DFT results

Calculations on the band of the Si-O stretch of O bonded to Hf and Si (mixed with the bend of OH bonded to Hf and Si; one mode per cell) at the reacting site after the step O-HfCl3* + Me2NNH2 → O-HfCl2(NHNMe2)* + HCl (earlier: HfCl4 binds at O-H and loses Cl as HCl) on alpha-cristobalite SiO₂ (101) surface carrying 4.9 × 10¹⁴ single silanols/cm² (cell covering 1.6 square nanometres) with r²SCAN+rVV10 (remark: such values missed their lab check in r2SCAN+rVV10; the product may have lower forms) yield a harmonic vibrational wavenumber ν̃ of 1060 cm-1 and a harmonic frequency of the deuterated isotopologue (D replacing H) of 1051 cm-1. Calculations on a Ga atom (neighbours O at 1.80, 1.89 and 1.90 Å; H at 1.60 Å; nearest metal Zn at 3.05 Å; 1.6 Å from the defect) at an O vacancy holding one H (charge -1; as H on metal; the missing O was bonded to 3 In and 1 Ga; nearest metals In at 2.0 Å, Ga at 2.1 Å, In at 2.2 Å, In at 2.2 Å and Zn at 3.3 Å) in amorphous In-Ga-Zn-O (In:Ga:Zn = 3:1:2) with HSE06 ΔSCF on r²SCAN geometries (remark: not checked against measurements; a learned potential made the glass; it may ionize in a larger cell; metals trap two of the electrons, and in HSE06 such forms are almost never as stable as charge +1; without the cell's charged background, about 0.2 eV higher per unit of positive charge) yield a Ga 2p core-level shift (CLS) from the mean Ga binding energy in the pristine film of -0.20 eV. With r²SCAN ΔSCF on r²SCAN+rVV10 geometries, we obtain for a Hf atom (bonded to 4 O, and to 3 N of the surface) of intact adsorbed Hf(OMe)4 on TiN(111), with a full layer of NH in the places of the next N (coverage 1.08 per nm²) (remark: not checked against measurements; an idealized termination; less sure for a transition metal in a compound) a core-level Hf 4f7/2 binding-energy shift (relative to Hf bonded to 4 O in gaseous Hf(OMe)4, after adding the adsorbate-free surface's work function) of -3.16 eV, an initial-state part of the Hf 4f7/2 shift (relative to Hf bonded to 4 O in gaseous Hf(OMe)4, after adding the adsorbate-free surface's work function) of -1.19 eV and a final-state (screening) part of the Hf 4f7/2 shift (relative to Hf bonded to 4 O in gaseous Hf(OMe)4, after adding the adsorbate-free surface's work function) of -1.97 eV. Calculations on the reaction Mo(cyclo[CCHCHCHCH])(Cp)* → Mo(Cp)* + cyclo[CCHCHCHCH]* on Mo(111) with harmonic transition-state theory on rev-vdW-DF2 (remark: this method missed its lab check on barriers; an adsorbate's ring lies on the surface, and has nearly left its metal; the barrier may be far too high, as the path may not begin at the reactant's lowest pose) yield a log₁₀ of the forward rate constant k_f (s⁻¹) at 200 °C of 4.0, a log₁₀ of the forward rate constant k_f (s⁻¹) at 300 °C of 5.5 and a log₁₀ of the forward rate constant k_f (s⁻¹) at 400 °C of 6.5. With HSE06 on r²SCAN geometries, we obtain for an O atom (bonded to 2 In and 1 Ga; 2.67 Å from the defect) at interstitial H (charge -1; as H on metal; nearest metals In at 1.8 Å, Ga at 2.1 Å, In at 2.7 Å, In at 2.9 Å and In at 3.3 Å) in amorphous In-Ga-O with In:Ga = 3:1 (remark: such values missed their lab check; a learned potential made the glass; usually not the lowest form at this charge) a C_Q(¹⁷O) of 5.12 MHz. Calculations on interstitial Mo in InAl3P4 (P-43m) (an ordered alloy, with the pure elements as reservoirs) with rev-vdW-DF2 with HSE06 band edges (remark: a lower state may be missing; not checked against measurements) yield a formation energy ΔE_f with the Fermi level at the center of the bandgap of 3.18 eV and a favoured charge state with the Fermi energy at the middle of the band gap of 0.00 e. With HSE06 (partly with r²SCAN force constants) + T-matrix and Boltzmann transport, we obtain for niobium incorporated on the silicon sublattice in 4H-silicon carbide (P6₃mc) (4H, site Si_k, charge 0, 2S = 1, directional avg.) (remark: the same calculation in r2SCAN missed its lab check; leaves out scattering by the defect's spin or reorientation; rough, as it's largely extrapolated to long waves; rough, as its electronic state depends on the k-points; the force constants are rough) a lattice part of the thermal conductivity at 300 K with 1 × 10²¹ defects per cm³ of 39.7 W/m-K. Calculations on the reaction Si2Cl6* → 2 SiCl3* on Si-terminated PtSi(011) (axes b < a < c) precovered with 5.7 Cl per nm² (1.58 nm² of surface per periodic cell) with rev-vdW-DF2 (remark: the layer rearranges into a higher form than its reference, and a lower one may exist; a lower path, on which other bonds change too, may exist) yield a d_TS(Si–Si) of the breaking bond of 2.97 Å, an abs(ν_imag) at the TS, rigid slab of 62 cm-1, a net charge on the adsorbate at the saddle point (Bader partitioning) of -0.42 e and a zero-point vibrational energy correction to the forward reaction barrier of -0.04 eV. Calculations on a Hf atom (in C6H17HfN3; bonded to 3 N, and to 2 N of the surface) of reacted Hf(NMe2)4 (split into C6H17HfN3 (on N and Si), H (on N) and C2H6N (on Si)) on clean β-Si₃N₄(101̄0) surface (surface coverage 0.76 nm⁻²) with r²SCAN on r²SCAN+rVV10 geometries (remark: other products may be lower; less sure, as electrons probably drifted into a level that the hole pulls down) yield a final-state Bader charge of Hf, including the core-hole charge of 2.29 e and a Bader electrons gained by the adsorbate upon core-hole creation (overestimates the charge transfer) of 0.43. With HSE06 hybrid DFT, we obtain for interstitial H in the GeO₂/Ge(001) interface region (bonded to 2 Ge (charge +1) or 1 Ge (charge -1), 7.7 Å into Ge from interface 2) (remark: one site in one model; a metastable level; its depth differs with its charge; this method missed its lab check; includes rebonding) a vertical (Franck–Condon) transition level from charge state -1 to 0, above E_V of Ge of -0.04 eV, a lattice relaxation energy following the vertical -1 → 0 transition of 0.26 eV and a ΔQ (0/-1) of 8.8 amu^½ Å. Calculations on interstitial oxygen diffusion in zirconium monocarbide (ZrC) (Fm3̄m) (ground state O on a C site with the C atom pushed out, 1 bar O₂, dilute limit, no compound formation) with RPBE + harmonic transition-state theory on rescaled r²SCAN geometries and vibrations (remark: not checked against measurements; reaching this path from the most stable site may cost more; beyond the dilute limit, so only a formal value) yield a base-10 logarithm of the permeability in atoms per meter per second at 100 °C of -2.3, a base-10 logarithm of the permeability in atoms per meter per second at 400 °C of 6.7 and a base-10 logarithm of the permeability in atoms per meter per second at 800 °C of 11.0. With LC-ωPBE-D3(BJ)/SMD//B3LYP-D4 with no outer waters, we obtain for the aqueous complexation reaction [Mo(H₂O)₆]³⁺ + H₃SiO₄⁻ = [Mo(H₃SiO₄)(H₂O)₅]²⁺ + H₂O (ligand, in any protonation state: silicate) (remark: the same calculation in ωB97M-V/SMD missed its lab check; the method's mean absolute error on like measurements is 10.4 log units) a binding constant expressed as log10 K at 25 °C of 19.0. With HSE06 hybrid DFT, we obtain for the sulfur–vacancy complex (S(O)–v(Ga)) in beta-gallia (C2/m) (charge state 0, S = 1/2, at the Ga site coordinated by 4 O (mean bond length 1.84 Å) and the O site coordinated by 3 Ga (mean bond length 1.87 Å), approximately C1 symmetry) (remark: a lower, rearranged state exists) a N↑ − N↓ summed over all Ga atoms of 0.03 electrons, a N↑ − N↓ summed over all O atoms of 0.41 electrons and a N↑ − N↓ summed over all S atoms of 0.56 electrons. Calculations on an N dangling bond (backed by two Si) near the interface of Si₃N₄ on Si(001) (1.6 Å into the amorphous Si3N4 from interface 1, total charge 0, reaction: N-H → bare N + H in a nearby bond) with HSE06 hybrid DFT (remark: one path at one site in one model; the bonds that change differ from those named; the products have a lower arrangement; not checked against measurements) yield an E_a,rev of 0.59 eV and a reaction energy ΔE_r (E_FS − E_IS) of 1.82 eV. Calculations on the gas-phase ligand-exchange reaction SiHCl₃ + Ga(CH₃)₃ → SiHCl₂CH₃ + Ga(CH₃)₂Cl with PBE0-D3(BJ)//ωB97X-D3(BJ) (remark: not checked against measurements) yield a ΔH_r(T = 298 K) of -73.4 kJ mol⁻¹. With rev-vdW-DF2//r²SCAN+rVV10, we obtain for MgCp2 adsorbed on GaN(0001), with OH on three in four of the top Ga atoms and H2O on the rest (coverage 0.95 per nm², intact) (remark: not checked against measurements; partly dissociated, with a bond stretched by over 18%; the gap nearly closes, so it's sensitive to the cell and method; the slab has an unscreened polarization field; the surface is metastable, as it has a lower form; a bond of the surface opens) a ΔE_ads (negative means binding) of -0.80 eV. Calculations on a Cl atom (in Cl2Si; bonded to Si; one of 2 alike) of the adsorbed product of the step SiCl3* → SiCl2* + Cl* (earlier: Si2Cl6 dissociates at its bond to SiCl3; SiCl3 = trichlorosilyl) on pristine p(2×2)-reconstructed Si(100) with buckled dimers (surface coverage 0.85 nm⁻²) with HSE06 ΔSCF on r²SCAN+rVV10 geometries (remark: its lab check passed, but had no case like this; the product may have lower forms) yield a BE(Cl 2p3/2) relative to E_vac of the surface prior to adsorption (single-line experimental calibration) of 204.17 eV. With r²SCAN+rVV10, we obtain for antipolar orthorhombic (Pbca) ZrO2 with Ga on 6.25% of the cation sites and compensating vacancies on 1.56% of the O sites (clamped to the polar phase's (001) plane at -2% biaxial strain, in its own lowest orientation, one quasi-random Zr30Ga2O63 cell) (remark: not checked against measurements) a total energy relative to the ferroelectric orthorhombic (Pca2_1) film of -22.9 meV per formula unit. With r2SCAN meta-GGA, we obtain for a Ga atom (bonded to 5 O; 3.27 Å from the defect) at an O vacancy holding one H (charge +1; as H on metal; the missing O was bonded to 1 Ga and 3 Zn; nearest metals Zn at 2.0 Å, Zn at 2.0 Å, Ga at 2.1 Å, Zn at 2.1 Å and Ga at 3.2 Å) in amorphous Ga-Zn-O with Ga:Zn = 1:1 (remark: not checked against measurements; a learned potential made the glass; without the cell's charged background, about 0.2 eV higher per unit of positive charge; with the core hole its sign may differ) a Ga 1s binding energy shift without final-state effects, relative to the Ga average in the defect-free film of -0.09 eV and a defect-induced initial-state shift in the Ga 1s binding energy of the same atom of 0.01 eV. Calculations on the band of the symmetric Rh-F stretch of F bonded to three Rh (one mode per cell) at the reacting site after the step MoF6 → MoF5* + F* on uncovered (111) face of rhodium (cell covering 1.0 square nanometres) with DFT (PBEsol) (remark: the product may have lower forms) yield a mean bond distance of the stretching bonds of 2.210 Å. Calculations on Ge on La's site in hexagonal La2O3 (P-3m1) (net spin 0 μB at charge +1 and 1 μB at charge 0) with r2SCAN meta-GGA (remark: one charge is never the lowest (negative U); from an extrapolated curve; such values missed their lab check) yield a lattice relaxation energy in charge state 0, starting from the relaxed structure of charge state +1 of 1.44 eV and an electron–phonon coupling strength (Huang–Rhys factor) in charge state 0, from the geometry of charge state +1 of 43. With HSE06 hybrid DFT, we obtain for Be on Al's site next to Sc on Al's site in wurtzite AlN (P63mc) (charge +1, spin 1, about C1 symmetry, nucleus: N with 1 Be at 1.71 Å, 2 Al at 1.94 to 1.97 Å and 1 Sc at 2.14 Å, 3.23 Å from the atom with the most spin) a ¹⁴N A-tensor eigenvalue of smallest magnitude of -2.25 MHz, an intermediate-magnitude principal value of the ¹⁴N hyperfine tensor of -3.94 MHz, a principal ¹⁴N hyperfine coupling constant of largest magnitude of 44.1 MHz and a core-polarization contribution to the ¹⁴N isotropic hyperfine coupling constant of -16.4 MHz. Calculations on the reaction In-O + HCl → In-Cl + H-O of one molecule with one In-O bond in In₂O₃ (amorphous) (arithmetic mean across 2 typical bonds) with rev-vdW-DF2 on r²SCAN+rVV10 geometries (remark: the same calculation in r2SCAN+rVV10 missed its lab check on reaction energies; a learned potential made the glass; the search is unsure in glasses with a metal; at some sites it includes a lasting rearrangement of the glass) yield a ΔE_r with respect to the isolated gas molecule and the empty glass host (exothermic if < 0) of 1.66 eV. Calculations on the nitrogen–vacancy complex (N(O)–v(O)) in θ-aluminium oxide (charge 0, spin 1/2, on the O site with 3 Al at a mean 1.83 Å and the O site with 4 Al at a mean 1.93 Å, about Cs symmetry, nucleus: O with 4 Al at 1.78 to 1.99 Å, 1.78 Å from the atom with the most spin) with HSE06 hybrid DFT (remark: this charge is never the stable one) yield a p-projected spin magnetization within the atom's PAW sphere of 0.015 electrons.